{"formula": "Sr₂B₅O₉(OH)·H₂O", "sg": "P1", "xc": "r²SCAN", "Pugh's ductility index (B/G)": 1.63, "longitudinal sound velocity vL [km s⁻¹]": 6.41, "speed of sound (transverse waves) [km s⁻¹]": 3.73, "average speed of sound [km s⁻¹]": 4.13, "Debye temperature TD [K]": 571, "minimal lattice thermal conductivity (k_min) [W/m-K]": 1.7}
{"formula": "lanthanum orthotantalate (LaTaO₄)", "sg": "P2/c", "xc": "r²SCAN", "Pugh's ductility index (B/G)": 2.32, "longitudinal sound velocity vL [km s⁻¹]": 5.47, "speed of sound (transverse waves) [km s⁻¹]": 2.86, "average speed of sound [km s⁻¹]": 3.20, "Debye temperature TD [K]": 397, "minimal lattice thermal conductivity (k_min) [W/m-K]": 1.1}
{"formula": "Ca₂F₈Ru", "sg": "C2/m", "xc": "r²SCAN", "Pugh's ductility index (B/G)": 2.62, "longitudinal sound velocity vL [km s⁻¹]": 5.44, "speed of sound (transverse waves) [km s⁻¹]": 2.74, "average speed of sound [km s⁻¹]": 3.07, "Debye temperature TD [K]": 384, "minimal lattice thermal conductivity (k_min) [W/m-K]": 1.1}
{"formula": "AuCaPSr", "sg": "F4̄3m", "xc": "r²SCAN", "Pugh's ductility index (B/G)": 1.99, "longitudinal sound velocity vL [km s⁻¹]": 3.86, "speed of sound (transverse waves) [km s⁻¹]": 2.12, "average speed of sound [km s⁻¹]": 2.36, "Debye temperature TD [K]": 242, "minimal lattice thermal conductivity (k_min) [W/m-K]": 0.53}
{"formula": "Ni6GeSb", "sg": "P4/mmm", "xc": "r²SCAN", "remark": "metallic, and in good metals electrons carry most of the heat", "Pugh's ductility index (B/G)": 2.32, "longitudinal sound velocity vL [km s⁻¹]": 5.72, "speed of sound (transverse waves) [km s⁻¹]": 2.99, "average speed of sound [km s⁻¹]": 3.35, "Debye temperature TD [K]": 438, "minimal lattice thermal conductivity (k_min) [W/m-K]": 1.3}
{"formula": "Pd₂S₄U", "sg": "I4₁/a", "xc": "r²SCAN", "Pugh's ductility index (B/G)": 3.89, "longitudinal sound velocity vL [km s⁻¹]": 4.32, "speed of sound (transverse waves) [km s⁻¹]": 1.89, "average speed of sound [km s⁻¹]": 2.14, "Debye temperature TD [K]": 236, "minimal lattice thermal conductivity (k_min) [W/m-K]": 0.62}
{"formula": "CaMgPtGa", "sg": "Cmc21", "xc": "r²SCAN", "remark": "metallic, and in good metals electrons carry most of the heat", "Pugh's ductility index (B/G)": 2.27, "longitudinal sound velocity vL [km s⁻¹]": 3.80, "speed of sound (transverse waves) [km s⁻¹]": 2.00, "average speed of sound [km s⁻¹]": 2.24, "Debye temperature TD [K]": 243, "minimal lattice thermal conductivity (k_min) [W/m-K]": 0.58}
{"formula": "BaHf(PO4)2", "sg": "P-3m1", "xc": "r²SCAN", "Pugh's ductility index (B/G)": 1.63, "longitudinal sound velocity vL [km s⁻¹]": 5.34, "speed of sound (transverse waves) [km s⁻¹]": 3.11, "average speed of sound [km s⁻¹]": 3.45, "Debye temperature TD [K]": 416, "minimal lattice thermal conductivity (k_min) [W/m-K]": 1.1}
{"formula": "O₁₂TeTl₆", "sg": "R3̄", "xc": "r²SCAN", "Pugh's ductility index (B/G)": 3.17, "longitudinal sound velocity vL [km s⁻¹]": 4.43, "speed of sound (transverse waves) [km s⁻¹]": 2.09, "average speed of sound [km s⁻¹]": 2.35, "Debye temperature TD [K]": 293, "minimal lattice thermal conductivity (k_min) [W/m-K]": 0.84}
{"formula": "SrZn₄Zr", "sg": "P6/mmm", "xc": "r²SCAN", "remark": "metallic, and in good metals electrons carry most of the heat", "Pugh's ductility index (B/G)": 1.58, "longitudinal sound velocity vL [km s⁻¹]": 4.52, "speed of sound (transverse waves) [km s⁻¹]": 2.65, "average speed of sound [km s⁻¹]": 2.94, "Debye temperature TD [K]": 318, "minimal lattice thermal conductivity (k_min) [W/m-K]": 0.72}
{"formula": "As₈La₅Y₃", "sg": "R3̄m", "xc": "r2SCAN+rVV10", "remark": "metallic, and in good metals electrons carry most of the heat", "Pugh's ductility index (B/G)": 1.56, "longitudinal sound velocity vL [km s⁻¹]": 4.89, "speed of sound (transverse waves) [km s⁻¹]": 2.87, "average speed of sound [km s⁻¹]": 3.19, "Debye temperature TD [K]": 314, "minimal lattice thermal conductivity (k_min) [W/m-K]": 0.65}
{"formula": "O₄PbRb₄", "sg": "P1̄", "xc": "r²SCAN", "Pugh's ductility index (B/G)": 2.70, "longitudinal sound velocity vL [km s⁻¹]": 3.15, "speed of sound (transverse waves) [km s⁻¹]": 1.57, "average speed of sound [km s⁻¹]": 1.76, "Debye temperature TD [K]": 183, "minimal lattice thermal conductivity (k_min) [W/m-K]": 0.43}